Calculated properties

Within HSE06, a (112̄0)-oriented surface of HfNbWC₃ in P3m1 (film 4.7 angstroms in thickness) (remark: doubtful: it includes the strain energy of another functional's geometry) is found to have a surface formation energy of 3.3 J m⁻². Within r2SCAN, a (100)-oriented surface of HfSnSe₂Te₂ in C2/m (film 12.4 angstroms in thickness) (remark: doubtful: it includes the strain energy of another functional's geometry) is found to have a surface formation energy of 0.0 J m⁻². Within PET-OMat-S (machine-learned potential), a (001)-oriented surface of Zr₄NbC₄ in I4/m (film 4.7 angstroms in thickness) is found to have a surface formation energy of 1.6 J m⁻². A (101̄0)-oriented surface of CoCuSn₂ in P3̄m1 (film 10.3 angstroms in thickness) was studied in PBEsol, where its surface formation energy equals 1.3 J m⁻². Within r2SCAN+SOC, a (010)-oriented surface of ordered Cd₀.₈Zn₀.₂Te in Cm (film 4.5 angstroms in thickness) (remark: doubtful: it includes the strain energy of another functional's geometry) is found to have a surface formation energy of 0.2 J m⁻². Within HSE06, a (010)-oriented surface of CaMg₅Se₆ in C2/m (film 11.7 angstroms in thickness) is found to have a surface formation energy of 0.8 J m⁻². A (001)-oriented surface of HfMoGe in Pnma (film 4.1 angstroms in thickness) was studied in r2SCAN+D3(BJ), where its surface formation energy equals 2.6 J m⁻². A (010)-oriented surface of ordered Cd₀.₈Hg₀.₂S₀.₈Te₀.₂ in Cm (film 8.4 angstroms in thickness) was studied in LDA (remark: doubtful: it includes the strain energy of another functional's geometry), where its surface formation energy equals 0.5 J m⁻². The (100) surface of MgY4In3 in I4/mmm (10.5 Å film) was studied in PET-MAD-S 1.6 (machine-learned potential), where its surface formation energy equals 1.0 J m⁻². Within r2SCAN, a (010)-oriented surface of Al₂O₃ in C2/c (film 8.6 angstroms in thickness) is found to have a surface formation energy of 1.8 J m⁻². Measurements on Al2O3 (phase not stated) find a mean surface energy of 0.905 J/m² (polycrystal). Within HSE06, a (101)-oriented surface of NbSiSb in P4/nmm (film 13.3 angstroms in thickness) (remark: doubtful: it includes the strain energy of another functional's geometry) is found to have a surface formation energy of 1.8 J m⁻².